At the rev-vdW-DF2 level, the dissociation of adsorbed AlCl2 into adsorbed AlCl and Cl on Ir(111) shows an Al-Cl bond length in the transition state (breaking bond) of 3.51 Å, a ν_imag of the transition state (magnitude, slab frozen) of 24 1/cm, a Bader charge on the adsorbate in the transition state (net) of 0.89 e and a ZPVE correction to the forward barrier height of -0.01 eV.